Calculated properties

Compound  Symmetry  Functional  Remark  Highest zone-center phonon frequency [cm-1]
tetragonal Zr$_{2}$FeIn  P4/mmm  PBEsol  without LO-TO splitting  202
rhombohedral Ti$_{2}$GeN  R-3m  PBEsol  without LO-TO splitting  620
monoclinic Co$_{7}$Ga$_{3}$  C2/m  SevenNet-l3i5 (machine-learned potential)  without LO-TO splitting  273
Sr2MgPt2Sn3  Cm  PET-OMat-S (machine-learned potential)  without LO-TO splitting  250
monoclinic RhSnTe  P2$_{1}$/c  PET-OMAD-S+D3(BJ) (machine-learned potential)  without LO-TO splitting  246
NiAlP  F-43m  MACE-MPA-0 (machine-learned potential)  without LO-TO splitting  266
tetragonal ordered MgSe$_{0.8}$Te$_{0.2}$  I-4m2  PBEsol  without LO-TO splitting  317
NbIrCo  P63/mmc  PBEsol  without LO-TO splitting  256
orthorhombic Zr$_{3}$GeO  Cmcm  SevenNet-0 (machine-learned potential)  without LO-TO splitting  417
tetragonal MgZr$_{3}$Ti$_{2}$  P4/mmm  PBEsol  without LO-TO splitting  237
VMo2  C2/m  PBEsol  without LO-TO splitting  284
hexagonal Y$_{3}$MnAl$_{3}$Si$_{2}$  P-62m  PBEsol  not the ground state; without LO-TO splitting  312
Sr2NiCu  R3m  MACE-MPA-0 (machine-learned potential)  without LO-TO splitting  183
monoclinic CsAsH$_{2}$  Cm  PBEsol  without LO-TO splitting  2036
LaCoPoO6  P312  r2SCAN  without LO-TO splitting  657
orthorhombic Cu$_{2}$GeS$_{3}$ (copper germanium sulfide)  Cmc2$_{1}$  SevenNet-0 (machine-learned potential)  without LO-TO splitting  358
rhombohedral LaCrAs$_{2}$  R-3m  PBEsol  without LO-TO splitting  239
tetragonal IrPtSn$_{4}$  P4/mmm  PBEsol  without LO-TO splitting  183
Hf2TiSi2  P4/mbm  PBEsol  without LO-TO splitting  441
hexagonal La$_{3}$Rh$_{2}$AgIn$_{3}$  P-62m  PET-MAD-S 1.6 (machine-learned potential)  without LO-TO splitting  165
tetragonal MgZn$_{2}$SSe$_{2}$  I-4m2  SevenNet-0 (machine-learned potential)  without LO-TO splitting  296
V3W3Cr2  Immm  PET-OMat-S (machine-learned potential)  without LO-TO splitting  304
cubic TiMo$_{2}$Al  F-43m  PBEsol  without LO-TO splitting  340
tetragonal Ta$_{2}$Mo  P4/nmm  PBEsol  without LO-TO splitting  245
tetragonal Ta$_{2}$MoPd  P4/mmm  PBEsol  without LO-TO splitting  239
BaIr2BAs  I4mm  PBEsol  without LO-TO splitting  491
Ta8V  I4/mmm  PET-OMat-S (machine-learned potential)  without LO-TO splitting  188
monoclinic Ir$_{2}$MnTe$_{6}$  C2/m  PET-OMat-S (machine-learned potential)  without LO-TO splitting  256
tetragonal WPt$_{8}$  I4/mmm  PET-OMAD-S (machine-learned potential)  without LO-TO splitting  182
Pb4AsI5  C2/m  PBEsol  without LO-TO splitting  146
tetragonal MoSn$_{2}$O$_{6}$  P4$_{2}$/mnm  MACE-MPA-0 (machine-learned potential)  without LO-TO splitting  690
tetragonal KLi$_{2}$F$_{3}$  I4/mmm  PBEsol  without LO-TO splitting  481